First-principles data

bare (110) surface of rutile TiO2, C atom (in C3H9Si; bonded to 3 H and Si; C-Si 1.86 Å; one of 2 alike) of reacted SiMe3Cl (split into C3H9Si (on O) and Cl (on Ti)), θ = 0.87 nm⁻²
functional: PBEsol ΔSCF on r2SCAN+rVV10 geometries
remark: not checked against measurements; other products may be lower
core-level C 1s binding-energy shift (relative to C bonded to 3 H and Si in gaseous SiMe3Cl): -1.03 eV

a-ZnSnO3, reaction Zn-O + NH3 → Zn-NH2 + H-O of one molecule with one Zn-O bond, one reaction site selected for a low transition state, bond length 2.01 Å, 4 O on the attacked Zn, 2 Sn and 1 Zn on the leaving O, angles to that bond at O of 98° and 132°
functional: transition-state theory on r2SCAN+rVV10
remark: not checked against measurements; a learned potential made the glass; other bonds change too; may be several orders of magnitude too high; the search is unsure in glasses with a metal; rough, as the saddle's unstable mode wasn't resolved; a higher saddle may lie on the way; no tunnelling or back reaction
log10 of the rate constant in s⁻¹ (once the molecule is beside the bond, 25 °C): 3.9

C substituting for O, with extra H, close to the interface of amorphous Al2O3 with bixbyite-type In2O3(001), 0.4 Å from interface 1 on the amorphous Al2O3 side
functional: HSE06
remark: one site in one model; one charge is only metastable; the passivant doesn't stay bonded at the defect; includes a wider rearrangement of the stack; an unsure charge correction; this method missed its lab check
transition level above valence band of bixbyite In2O3 (+5/-1): 2.72 eV

Ba-doped antipolar orthorhombic Pbca Hf0.5Zr0.5O2 with 3.12% Ba on the cation sites and 1.56% charge-compensating O vacancies on the O sites, on a (111) polar-phase template at +3% epitaxial strain, in its own energetically favored orientation, one Zr16Hf15BaO63 quasirandom configuration
functional: r2SCAN+rVV10
volume per cation site: 35.00 Å³
mean in-plane stress (positive if tensile): 10.0 GPa

Ni(tmeda)Cl2* + AlH3* → Ni(tmeda)Cl* + AlH3Cl* on the Al-terminated NiAl(100) surface, tmeda: tetramethylethylenediamine
functional: rev-vdW-DF2
Ni-Cl distance in the transition state (breaking bond): 3.46 Å
Cl-Al distance in the transition state (forming bond): 3.53 Å
magnitude of the transition state's imaginary frequency (rigid slab): 67 cm-1
net Bader charge on the adsorbate in the transition state: -3.69 e
zero-point correction to the forward barrier: -0.02 eV

Fe diffusion along the coincident-site Cu(111)/Si3N4(0001) heterointerface (β-Si3N4), lattices matched 9:1 by surface cells, in-plane rotation 0°, Si3N4 lattice strained to fit by -0.3% and -0.3%
functional: r2SCAN
remark: this method missed its lab check; an idealized interface
migration barrier of the pair of substitutional Fe and a vacancy on Cu sites (along [-101]): 1.34 eV
migration barrier of the pair of substitutional Fe and a vacancy on Cu sites (along [1-21]): 1.34 eV

amorphous In-Ga-Zn oxide (In:Ga:Zn = 2:1:3), metal with a share of the trapped electrons at an O vacancy holding one H (charge -1; with two electrons trapped on metals)
functional: r2SCAN ΔSCF
remark: not checked against measurements; a learned potential made the glass; most sites may ionize in a larger cell; some sites include a lasting rearrangement of the glass; most sites are probably less stable than at charge +1
scatter (1σ) of the core-level Ga 2p binding-energy shift (over 6 sites where that is Ga): 0.26 eV

amorphous In-Ga-Zn oxide (In:Ga:Zn = 1:1:2), H atom (neighbours Zn at 1.68 Å (which has 3 O), In at 1.91 Å (5 O); nearest O at 2.66 and 2.75 Å) at an O vacancy holding two H (charge 0; as two H on metals; the missing O was bonded to 2 In and 2 Zn; nearest metals Zn at 1.8 Å, In at 2.2 Å, In at 2.4 Å, Zn at 2.6 Å and Ga at 3.3 Å)
functional: r2SCAN
remark: such values missed their lab check, which had only other elements; a learned potential made the glass
quadrupole coupling C_Q of ²H: 0.053 MHz
field-gradient asymmetry η: 0.51